Ag3Cu2NiSn2 (space group Pmm2) (-1.5% biaxial strain in the (010) plane) was studied in DFT (PBE), where its density of states within about 0.2 eV of the Fermi level equals 0.348 states/eV per atom.
Within PBEsol+SOC, fcc tin is found to have a density of states within about 0.2 eV of the Fermi level of 0.533 states/eV per atom.
PdAl (space group Pm-3m) (on the lattice of PdIn) was studied in MS2, where its density of states within about 0.2 eV of the Fermi level equals 0.358 states/eV per atom and its mean Fermi velocity equals 9.440 10⁵ m/s.
Within AM05, platinum is found to have a density of states within about 0.2 eV of the Fermi level of 1.790 states/eV per atom and a mean Fermi velocity of 4.293 10⁵ m/s.
NbPtSi2 (space group Pmmm) was studied in DFT (LDA), where its density of states within about 0.2 eV of the Fermi level equals 0.568 states/eV per atom and its mean Fermi velocity equals 4.963 10⁵ m/s.
Within r2SCAN+rVV10, NbTi3N4 (space group #123) is found to have a density of states within about 0.2 eV of the Fermi level of 0.414 states/eV per atom.
CrRuCN (space group #186) was studied in AM05, where its density of states within about 0.2 eV of the Fermi level equals 0.664 states/eV per atom.
Ta3B2Si (space group P-3m1) was studied in DFT (LDA), where its density of states within about 0.2 eV of the Fermi level equals 0.363 states/eV per atom.